BGa5P4Sb2 in Pmm2, no. 25 / r2SCAN meta-GGA / formation enthalpy -0.20 eV atom⁻¹